Compound; System; Functional; Remark; Electronic reaction energy [eV]; Reaction free energy with each gas at 1 bar (200 °C) [eV]; Reaction free energy with each gas at 1 bar (300 °C) [eV]; Reaction free energy with each gas at 1 bar (400 °C) [eV]
the reaction 2 MoOF4(g) + 6 HI(g) → Mo(s) + MoO2F2(g) + 3 I2(g) + 6 HF(g); -; rev-vdW-DF2; this method missed its lab check, putting depositions too far uphill; 2.13; 1.33; 1.07; 0.81
reaction NbF5(g) + 2 SiCl4(g) + 13/2 H2(g) → NbSi2(s) + 8 HCl(g) + 5 HF(g); -; r2SCAN+rVV10//rev-vdW-DF2; this method missed its lab check, putting depositions too far uphill; 9.59; 7.28; 6.73; 6.19
the reaction Ti(CH3)2Cp2(g) + 7/2 [AlCl3]2(g) + 17/2 H2(g) → Al3Ti(s) + 2 AlCp(g) + 2 Al(CH3)Cl2(g) + 17 HCl(g); -; rev-vdW-DF2; this method missed its lab check, putting depositions too far uphill; 22.75; 16.41; 15.14; 13.89
the reaction RuOF4(g) + 2 N2H4(g) → Ru(s) + NHNH(g) + N2(g) + H2O(g) + 4 HF(g); -; rev-vdW-DF2; this method missed its lab check, putting depositions too far uphill; -3.59; -6.57; -7.12; -7.68
TiSi2(s) formation via Ti(C6H6)2(g) + 2/3 Si3H8(g) → TiSi2(s) + 2 C6H6(g) + 8/3 H2(g); -; optB88-vdW//rev-vdW-DF2; this method missed its lab check, putting depositions too far uphill; -1.78; -3.39; -3.70; -4.02
reaction 2 Al(CH3)3(g) + 1/2 [CoCl2]2(g) + H2(g) → Co(s) + 2 Al(CH3)2Cl(g) + 2 CH4(g); -; r2SCAN+rVV10//rev-vdW-DF2; this method missed its lab check, putting depositions too far uphill; -4.11; -3.98; -4.00; -4.00
reaction 16/3 RuAl(s) + [RuCl2(CO)3]2(g) → 2 Al2O3(s) + 4/3 AlCl3(s) + 22/3 Ru(s) + 6 C(s); -; optB88-vdW//rev-vdW-DF2; this method missed its lab check, putting depositions too far uphill; -21.85; -19.33; -18.83; -18.31
reaction 1.321 NbSi2(s) + NbI5(g) → 0.4643 Nb5Si3(s) + 5/4 SiI4(g); -; optB88-vdW//rev-vdW-DF2; this method missed its lab check, putting depositions too far uphill; -0.13; -0.30; -0.33; -0.36
reaction 2 RhAl(s) + [RhCl3]2(g) → 4 Rh(s) + [AlCl3]2(g); -; rev-vdW-DF2; this method missed its lab check, putting depositions too far uphill; -6.39; -6.21; -6.18; -6.15
reaction 3 Mo(PF3)6(g) + 4/3 SiH3Cl(g) → Mo3Si(s) + 1/3 SiCl4(g) + 18 PF3(g) + 2 H2(g); -; rev-vdW-DF2; this method missed its lab check, putting depositions too far uphill; 7.68; -5.94; -8.49; -11.00
the reaction Rh(EtCp)(cod)(g) + 0.9911 chd(g) → Rh(s) + 2.743 cyclo[C(CHCH3)CHCHCHCH](g) + 1.746 CH4(g); chd: 1,3-cyclohexadiene, cod: 1,5-cyclooctadiene; RPBE//rev-vdW-DF2; this method missed its lab check, putting depositions too far uphill; 0.23; -2.34; -2.82; -3.30
reaction Co(iPr-dad)2(g) + 2 SiH2I2(g) → CoSi2(s) + 3 CH3CCH(g) + 2 CH3CN(g) + 1/2 C2H4(g) + 2 HCN(g) + 5 H2(g) + 4 HI(g); iPr-dad: 1,4-diisopropyl-1,4-diazabutadiene; RPBE//rev-vdW-DF2; this method missed its lab check, putting depositions too far uphill; 11.07; -0.39; -2.39; -4.39
reaction MoH2Cp2(g) + 2/3 Si3H8(g) → MoSi2(s) + CpH(g) + 5/2 C2H2(g) + 19/6 H2(g); -; RPBE//rev-vdW-DF2; this method missed its lab check, putting depositions too far uphill; 3.19; -0.35; -1.02; -1.70
NiSi2(s) formation via Ni(CH2CHCH2)2(g) + 2/3 Si3H8(g) → NiSi2(s) + 2 CH3CHCH2(g) + 5/3 H2(g); -; rev-vdW-DF2; this method missed its lab check, putting depositions too far uphill; -3.19; -4.23; -4.46; -4.69
reaction Ir(acac)3(g) + 24 N2O(g) → Ir(s) + 15 CO2(g) + 21/2 H2(g) + 24 N2(g); acac: acetylacetonate; optB88-vdW//rev-vdW-DF2; this method missed its lab check, putting depositions too far uphill; -54.54; -73.88; -77.25; -80.69
reaction 20 NiSi2(s) + Ni(iPr-dad)2(g) → Si3N4(s) + 21 NiSi(s) + 16 SiC(s) + 16 H2(g); iPr-dad: 1,4-diisopropyl-1,4-diazabutadiene; rev-vdW-DF2; this method missed its lab check, putting depositions too far uphill; -14.26; -24.87; -26.33; -27.83
reaction 1/2 [Cu(iPr-amd)]2(g) + 3 AlH3(N(CH3)3)(g) → CuAl2(s) + AlH2(iPr-amd)(g) + 3 N(CH3)3(g) + 7/2 H2(g); iPr-amd: N,N'-diisopropylacetamidinate; optB88-vdW//rev-vdW-DF2; this method missed its lab check, putting depositions too far uphill; -1.12; -3.78; -4.29; -4.81
reaction NH3(g) → 3/2 H2(g) + 1/2 N2(g); -; rev-vdW-DF2; not checked against measurements; 0.84; -0.01; -0.12; -0.24
reaction Ta(N(CH3)2)5(g) + 3/2 [AlCl3]2(g) + 2 H2(g) → Al3Ta(s) + 5 CH3NCH2(g) + 9 HCl(g); -; RPBE//rev-vdW-DF2; this method missed its lab check, putting depositions too far uphill; 13.96; 6.19; 4.76; 3.33
reaction 13 Al(CH3CH(CH2)CH3)3(g) + 3 TiCl4(g) → Ti3Al(s) + 12 Al(CH3CH(CH2)CH3)2Cl(g) + 15/2 CH3CH(CH3)CH3(g) + 15/2 CH3C(CH2)CH3(g); -; r2SCAN+rVV10//rev-vdW-DF2; this method missed its lab check, putting depositions too far uphill; -0.77; -9.79; -11.59; -13.35
the reaction 5 MoF6(g) + 13 SiH3CH3(g) → Mo5Si3(s) + 10 SiF3CH3(g) + 39/2 H2(g) + 3 CH3(g); -; optB88-vdW//rev-vdW-DF2; this method missed its lab check, putting depositions too far uphill; -29.77; -38.22; -39.80; -41.42
reaction 8/3 RuAl(s) + RuO4(g) → 4/3 Al2O3(s) + 11/3 Ru(s); -; r2SCAN+rVV10//rev-vdW-DF2; this method missed its lab check, putting depositions too far uphill; -15.98; -14.67; -14.41; -14.16
the reaction Rh(C2H4)2Cp(g) + 2 Al(C2H5)3(g) → RhAl(s) + Al(C2H5)2Cp(g) + 5 C2H4(g) + C2H6(g) + H2(g); -; optB88-vdW//rev-vdW-DF2; this method missed its lab check, putting depositions too far uphill; -0.20; -3.77; -4.43; -5.07
reaction 2 CoCp2(g) + 5/2 [Al(N(CH3)2)3]2(g) + 5/2 H2(g) → Co2Al5(s) + 15 CH3NCH2(g) + 10 C2H4(g); -; rev-vdW-DF2; this method missed its lab check, putting depositions too far uphill; 22.01; 5.55; 2.41; -0.70